HSE06 on r2SCAN geometries predicts that a Ga atom (bonded to 5 O; to 4 O without the defect; 2.64 Å from the defect) at an O vacancy (charge 0; the missing O was bonded to 3 Ga; nearest metals Ga at 1.6 Å, Ga at 2.5 Å, Zn at 2.6 Å, Ga at 2.6 Å and Ga at 3.3 Å) in amorphous 1:3:2 indium-gallium-zinc oxide (remark: such values missed their lab check; a learned potential made the glass) has a quadrupole interaction constant C_Q of the ⁷¹Ga nucleus of -16.9 MHz.
HSE06 on r2SCAN geometries predicts that a Zn atom (bonded to 4 O; 2.92 Å from the defect) at interstitial H (charge -1; as a hydroxyl; nearest metals Zn at 2.4 Å, Zn at 2.5 Å, Zn at 2.5 Å, Ga at 2.5 Å and Zn at 2.9 Å) in amorphous 1:1:2 indium-gallium-zinc oxide (remark: such values missed their lab check; a learned potential made the glass; it may ionize in a larger cell; metals trap two of the electrons, and in HSE06 such forms are almost never as stable as charge +1) has a QCC C_Q for Zn-67 of -8.6 MHz.
r2SCAN+rVV10 predicts that one CH4 molecule in a-GeSe2 (at one cell's lowest site, centred 1.9 Å from the nearest atom of the undisturbed glass, closest contact H to Se 2.99 Å, at rest) (remark: a learned potential made the glass; counted from a lower form of the glass) has a guest harm. vib. freq. (highest, glass fixed) of 3130 cm-1, a 2nd highest harmonic normal-mode frequency of the gas species with the glass network fixed of 3120 cm-1, a 3rd highest harmonic eigenfrequency of the guest with the glass immobilised of 3110 cm-1, a 4th highest harmonic frequency from the guest-only partial Hessian of 2990 cm-1, a 5th highest harmonic frequency from the guest-only partial Hessian of 1530 cm-1 and a 6th highest harmonic frequency from the guest-only partial Hessian of 1530 cm-1.
LAK on r2SCAN geometries gives an O atom (bonded to 1 Ga and 3 Zn at 1.81 to 2.21 Å) in amorphous gallium-zinc oxide (1:2 Ga:Zn) (defect-free, quenched sample 4) (remark: such values missed their lab check; a learned potential made the glass) an electric quadrupole coupling constant C_Q of the O-17 nucleus of -3.24 MHz.
rev-vdW-DF2 predicts that the band of the O-H stretch of hydrogen-bonded OH bonded to two Hf (one mode per cell) at the reacting site after the step O-H* + SiH3(NSi2H6) → O-SiH3* + disilazane on hydroxylated monoclinic HfO2(-111) slab carrying 2.3 bridging and 2.3 terminal OH groups per square nanometer (1.3 nm² cell) (remark: the product may have lower forms) has a d_avg of the bonds involved in the stretching mode of 1.006 Å.
HISS gives a Ge dangling bond (backed by three Ge) with added Cl near the interface of GeO2 on Ge(001) (1.4 Å into the Ge from interface 2) (remark: one site in one model; the site was built around H, so may be tight; a lower structure may be missing; not checked against measurements) a reaction energy ΔE for passivation with a reservoir of Cl2 molecules (Fermi level in the middle of the germanium band gap, negative when exothermic) of -0.95 eV and a passivation energy with HCl, releasing 1/2 H2 (negative if exothermic, Fermi level at Ge midgap) of 0.07 eV.
HSE06 on r2SCAN geometries predicts that an O atom (bonded to 3 In; 2.81 Å from the defect) at interstitial H (charge -1; as H on metal; nearest metals Zn at 1.7 Å, In at 2.0 Å, Zn at 2.5 Å, Zn at 3.2 Å and In at 3.3 Å) in amorphous indium-zinc oxide (5:1 In:Zn) (remark: such values missed their lab check; a learned potential made the glass; usually not the lowest form at this charge) has an electric quadrupole coupling constant C_Q of the O-17 nucleus of 4.89 MHz.
RPBE ΔSCF on r2SCAN+rVV10 geometries gives a surface Si atom (bonded to 2 Si and 3 Ti, and to S of the adsorbate; 0.1 Å below the adsorbate-free surface's top heavy atom) beside adsorbed atomic S on bare, unpassivated (001) surface of the C54 polymorph of TiSi2 (coverage 0.64 per nm²) (remark: its lab check passed, but had no case like this; the thin slab distorts; the surface is metastable, as it has a lower form) a Si 2p3/2 binding energy (referenced to the Fermi level, calibrated to one measured line) of 99.68 eV and a Si 2p3/2 CLS relative to the substrate component of 0.60 eV.
transition-state theory with Eckart tunneling on ωB97M-V//ωB97X-D3(BJ) predicts that the gas-phase protolysis Rh(MeCp)(chd) + CH3SH → Rh(CH3S)(chd) + MeCpH (MeCpH: 1-methylcyclopentadiene, chd: 1,3-cyclohexadiene) (remark: this method missed its lab check on rates; part of the path wasn't followed, so the barrier may be higher) has a log₁₀ reaction probability per collision (100 °C, high-pressure limit) of -18.9, a log₁₀ reaction probability per collision (200 °C, high-pressure limit) of -16.1, a log₁₀ reaction probability per collision (300 °C, high-pressure limit) of -14.2 and a log₁₀ reaction probability per collision (400 °C, high-pressure limit) of -12.9.
r2SCAN ΔSCF on r2SCAN+rVV10 geometries predicts that a surface N atom (bonded to 5 Ta, and to Mg of the adsorbate; 0.5 Å below the adsorbate-free surface's top heavy atom) beside intact adsorbed MgCp2 on bare, distorted (100) surface of cubic TaN (coverage 0.65 per nm²) (remark: its lab check passed, but had no case like this; the thin slab distorts; the surface is metastable, as it has a lower form; partly dissociated, with a bond stretched by over 18%; the slab is probably too thin, so it may be 0.4 eV off) has a N 1s binding energy (referenced to the Fermi level, calibrated to one measured line) of 397.54 eV, a N 1s CLS relative to the substrate component of -0.89 eV, an initial-state term of ΔEB(N 1s) relative to the substrate line of -0.92 eV and a final-state component of the N 1s CLS (referenced to the substrate line) of 0.03 eV.
RPBE//rev-vdW-DF2 gives SiH4(ads) → SiH3(ads) + H(ads) on Me-amd-precovered (3.2 nm⁻²) Co/Si-terminated CoSi(100) (1.56 nm² cell, Me-amd: N,N'-dimethylacetamidinate) (remark: the layer has a lower arrangement that the search missed; the clean surface's cell may differ in width; the clean surface's value is doubtful) an ETS(covered) − ETS(clean), both relative to the gas phase of 1.11 eV.
r²SCAN gives an O atom (bonded to 2 In and 1 Ga; 3.58 Å from the defect) at an O vacancy with one H 4.4 Å away (charge +1; as H on metal; the missing O was bonded to 1 In and 2 Ga; the metals nearest to the vacant site are Ga at 2.1 Å, Ga at 2.5 Å, In at 2.7 Å, In at 3.1 Å and Ga at 3.2 Å) in amorphous indium-gallium oxide (2:1 In:Ga) (remark: not checked against measurements; a learned potential made the glass; without the cell's charged background, about 0.2 eV higher per unit of positive charge; with the core hole its sign may differ) an initial-state O 1s core-level binding energy shift relative to the O average in the defect-free film of -0.45 eV and an initial-state O 1s core-level shift (CLS) from the same atom's binding energy in the pristine structure of 0.06 eV.
r2SCAN+rVV10 gives the reaction OH(surface) + HBr(g) → Br(surface) + H2O(g) on (10-10) surface of AlN, capped with one OH per top-layer Al and one H per top-layer N, in which 6.5 OH per nm² have been replaced by Br (0.93 nm² cell) (remark: not checked against measurements; the starting surface has a lower form) a cumulative average reaction energy up to this coverage, starting from zero of 0.15 eV and a ΔEr averaged over the coverage interval starting at 4.3 nm⁻² and ending at this coverage of 0.47 eV.
HSE06 gives a C dopant on an O site adjacent to a Ca dopant on an Al site in alpha-alumina (in its lowest form at each charge) (remark: not checked against measurements) a formation enthalpy change ΔHf of the defect (q = +1, EF = E_VBM) at -1.5% hydrostatic volumetric strain of 444 meV, a formation enthalpy change ΔHf of the defect (q = +1, EF = E_VBM) at +1.5% hydrostatic volumetric strain of -444 meV, a formation energy at -2% (001) biaxial strain relative to the unstrained crystal, charge state +1, Fermi level at the valence band maximum of 725 meV, a formation energy at +2% (001) biaxial strain relative to the unstrained crystal, charge state +1, Fermi level at the valence band maximum of -541 meV, a formation enthalpy change of the defect in charge state +1 with uniaxial loading along [100] to -1% strain, preferred orientation, Fermi energy at the valence-band edge of 110 meV and a formation enthalpy change of the defect in charge state +1 with uniaxial loading along [100] to +1% strain, preferred orientation, Fermi energy at the valence-band edge of -131 meV.
PBEsol ΔSCF on r2SCAN+rVV10 geometries predicts that a C atom (in C6H17N3Zr; bonded to 3 H and N; one of 5 alike) of the adsorbed product of the step O-Zr(NMe2)3* + O → O-Zr(NMe2)2(NMeCH2)* + OH (earlier: Zr(NMe2)4 binds at O-H and loses NMe2 as HNMe2) on α-cristobalite SiO2(101) surface with 4.9 single silanol groups per nm² (coverage 0.61 per nm²) (remark: not checked against measurements; the product may have lower forms) has a C 1s chemical shift relative to C bonded to 3 H and N in gaseous tetrakis(dimethylamido)zirconium, averaged over 8 such atoms of -0.19 eV.
PBEsol predicts that HfC (Fm-3m) (in tension along [110], other stresses relaxed) has a true tensile stress at 1% strain of 4.34 GPa, a true tensile stress at 2.5% strain of 10.5 GPa, a true tensile stress at 5% strain of 20.1 GPa, a true tensile stress at 7.5% strain of 28.5 GPa, a true tensile stress at 10% strain of 35.8 GPa and a true tensile stress at 12.5% strain of 42.1 GPa.
r2SCAN+rVV10 predicts that antipolar orthorhombic Hf0.5Zr0.5O2 (Pbca) with 3.12% N substitution on the anion sublattice and 1.56% compensating vacancies on the O sublattice (clamped to the polar phase's (111) plane at +2% biaxial strain, in its own lowest orientation, one quasi-random Hf16Zr16O61N2 cell) has an average effective coordination number of N of 3.8 and an average length of bonds to N of 2.144 Å.
TASK predicts that N on O's site with added H near the interface of amorphous Al2O3 on amorphous InGaZn4O7 (2.2 Å into the amorphous InGaZn4O7 from interface 1) (remark: one site in one model; the glass itself may hold the carrier; the passivant doesn't stay bonded at the defect; includes a wider rearrangement of the stack; an unsure charge correction; its depth differs with its charge; the same calculation in HSE06 missed its lab check) has a (+6/+5) charge transition level above the a-InGaZn4O7 VBM of 0.29 eV.
HSE06-D3(BJ)//r2SCAN+rVV10 with a CCSD(T) cluster correction gives the etch step (*N)2(*NH)SiH + HCl(g) → (*N)2(*NH)SiCl + H2(g) (HCl replacing H) on β-Si3N4(0001) surface with 6.0 NH2 groups and 6.0 NH groups per nm² (1.50 nm² cell) (remark: r2SCAN+rVV10 missed its lab check on barriers; a higher saddle may lie on the way) a barrier height relative to the separated reactants of 1.09 eV and a reverse activation barrier with respect to the adsorbed final state of 2.15 eV.
LC-ωPBE-D3(BJ)/SMD//B3LYP-D4 predicts that H2O2-mediated Ti–O bond scission in the TiO2 model cluster Ti(OH)3-OTi(OH)3 in water without cleavage of the etchant's O–O bond (3 further explicit waters, etchant at 1 mol/L, a path on which the metal first binds the new group) (remark: this method missed its lab check; includes the metal's uptake of water; the metal may hold too few waters; forms with a further bridge, which can be much lower, were left out) has a relative Gibbs energy of the pre-reactive complex (25 °C, separated reactants as zero) of 12.4 kJ mol⁻¹, a free energy of the Ti–O bond-forming transition state TS1 relative to the isolated reactants at 25 °C of 10.6 kJ mol⁻¹, a Gibbs free energy at 25 °C of intermediate Int1 (after the metal binds a new ligand other than water, before bond cleavage) referenced to the infinitely separated reactants of 6.9 kJ mol⁻¹, a TS2 free energy referenced to the free reactants (H-transfer step, T = 25 °C) of 13.0 kJ mol⁻¹, a second-intermediate free energy referenced to the free reactants (bond not yet broken, entering group other than water bonded to the metal, 25 °C) of -7.6 kJ mol⁻¹ and a ΔG(TS3, H transfer) vs. separated reactants at 25 °C of -10.1 kJ mol⁻¹.
r2SCAN molecular dynamics predicts that the recoil ejection of SiH from the surface of Si–H-terminated 4H-SiC(0001) (one H on each outermost Si) (kick along the outward normal to the group SiH as a whole, which has 3 Si-C bonds to the surface and whose Si lies 1.49 Å below the highest atom, 0.98 nm² cell at 0 K, one trajectory after a recoil of 13.21 eV) has a magnetic moment summed over the atomic spheres of the SiH at 5.9 fs of 0.00 μB, a magnetic moment summed over the atomic spheres of the SiH at 12.59 fs of 0.00 μB, a magnetic moment summed over the atomic spheres of the SiH at 21.03 fs of 0.00 μB, a magnetic moment summed over the atomic spheres of the SiH at 34.53 fs of 0.16 μB, a magnetic moment summed over the atomic spheres of the SiH at 54.03 fs of 0.24 μB and a magnetic moment summed over the atomic spheres of the SiH at 76.53 fs of 0.26 μB.
LAK on r2SCAN geometries predicts that Te-doped AlP (F-43m, 7.6×10²⁰ cm⁻³, 3.12% of P sites substituted) (periodic array of neutral dopants, at the undoped r2SCAN lattice, no spin-orbit coupling) (remark: the same calculation in HSE06 missed its lab check) has a calculated bandgap shift of the undoped host with the same number of added electrons and a uniform compensating background of -0.004 eV, a conductivity effective mass of the undoped host with an equal electron concentration in jellium of 0.450 m_0 and an unscreened ωp of the jellium-compensated pristine host at equal electron concentration of 1.53 eV.
r²SCAN gives tetragonal (P42/nmc) Hf0.5Zr0.5O2 with Sn on 6.25% of the cation sites (clamped to the polar phase's (111) plane at +2% biaxial strain, in its own lowest orientation, one quasi-random Hf15Zr15Sn2O64 cell) (remark: not checked against measurements; the tetragonal cell is distorted, and is tetragonal only on average) a pseudocubic lattice parameter, shortest axis of 5.097 Å, a pseudocubic lattice parameter bpc, with apc ≤ bpc ≤ cpc of 5.113 Å and a largest pseudocubic lattice parameter of 5.267 Å.
rev-vdW-DF2 gives SiHI2 adsorbed on the silicon-terminated (112) face of tetragonal WSi2 already covered with 8.0 chlorine atoms per square nanometer (1.24 nm² cell) (remark: the surface itself rearranges; the layer rearranges into a lower form than its reference; the layer has a lower arrangement that the search missed; may include a further rebuilding of the surface) a Bader net charge Q_ads of 0.03 e, an adsorption-induced work function change of -0.06 eV and a top harmonic vibrational frequency of the adsorbed species of 2140 cm-1.